Os2SiGe (space group #4) was studied in WC, where its optical absorption threshold at 10 per micron equals 1.004 eV, its reflectance (589 nm) equals 46.07 %, its refractive index n (λ = 589 nm) equals 4.514, its extinction coefficient at 589 nm equals 1.754, its refractive index n (λ = 193 nm) equals 2.983 and its extinction coefficient at 193 nm equals 2.839.

Within rSCAN, PbTaNbV2O11 (space group #160) is found to have an optical absorption threshold at 10 per micron of 3.643 eV, a reflectance (589 nm) of 15.83 %, a refractive index n (λ = 589 nm) of 2.321, an extinction coefficient at 589 nm of 0.000, a refractive index n (λ = 193 nm) of 2.022 and an extinction coefficient at 193 nm of 1.320.

Within r2SCAN+D3(BJ), SnPtS2Se2 (space group #12) is found to have an optical absorption threshold at 10 per micron of 1.532 eV, a reflectance (589 nm) of 41.91 %, a refractive index n (λ = 589 nm) of 4.137, an extinction coefficient at 589 nm of 1.448, a refractive index n (λ = 193 nm) of 2.026 and an extinction coefficient at 193 nm of 1.967.

Within SCAN0, Mg4ZnSTe2Se2 (space group #1) is found to have an optical absorption threshold at 10 per micron of 4.958 eV, a reflectance (589 nm) of 13.81 %, a refractive index n (λ = 589 nm) of 2.183, an extinction coefficient at 589 nm of 0.000, a refractive index n (λ = 193 nm) of 3.228 and an extinction coefficient at 193 nm of 1.330.